1. TiMoS3Se [P3m1, #156]: GFN1-xTB (tight binding) (remark: doubtful: it relaxed to a cell whose proportions differ from the given one's by over 8%; without LO-TO splitting) highest zone-center phonon 360 cm⁻¹
2. ScPt2Zn [P4/mmm, #123]: HSE (remark: without LO-TO splitting) highest zone-center phonon 297 cm⁻¹
3. Sc6InBi2S3 [C2/m], on the lattice of Sc6InGa2S3: r²SCAN (remark: without LO-TO splitting) highest zone-center phonon 392 cm⁻¹
4. Rb2Cu2SeTe [P-6m2, #187]: PET-MAD-S 1.6 (machine-learned potential) (remark: without LO-TO splitting) highest zone-center phonon 207 cm⁻¹
5. Na3IF2 [P-3m1, #164]: GGA-PBEsol (remark: without LO-TO splitting) highest zone-center phonon 282 cm⁻¹
6. ZrAl2Ge [I4/mmm, #139]: PET-OMAD-S (machine-learned potential) (remark: without LO-TO splitting) highest zone-center phonon 314 cm⁻¹
7. ZrPtCuSn [F-43m, #216]: GGA-PBEsol (remark: without LO-TO splitting) highest zone-center phonon 163 cm⁻¹
8. In2AsN [P4/mmm, #123]: DFT-LDA (remark: without LO-TO splitting) highest zone-center phonon 264 cm⁻¹